Simulation summary

| formula | case | experiment | theory | remark | result |
|---|---|---|---|---|---|
| wurtzite cadmium selenide | titanium replacing cadmium | CdSe (P63mc): defect level above the valence band 1.69 eV (for Ti, donor (0/+), substitutional on cation site) | r²SCAN+rVV10 with HSE06 band edges | - | transition level above valence band (+2/+1) 0.76 eV; transition level below conduction band (+2/+1) 0.82 eV; transition level above valence band (+1/0) 1.50 eV; transition level below conduction band (+1/0) 0.09 eV |
| 3C-gallium phosphide | silicon replacing gallium paired with a vacancy on the gallium sublattice | - | DFT (r2SCAN) | Si_Ga–v_Ga can rearrange into a lower defect; v_Ga can rearrange into a lower defect | binding energy (positive if they attract) (Si_Ga(+1) + v_Ga(0) → Si_Ga–v_Ga(+1)) 0.15 eV; binding energy (positive if they attract) (Si_Ga(+1) + v_Ga(-1) → Si_Ga–v_Ga(0)) 0.60 eV; binding energy (positive if they attract) (Si_Ga(+1) + v_Ga(-2) → Si_Ga–v_Ga(-1)) 0.83 eV; binding energy (positive if they attract) (Si_Ga(+1) + v_Ga(-3) → Si_Ga–v_Ga(-2)) 1.07 eV |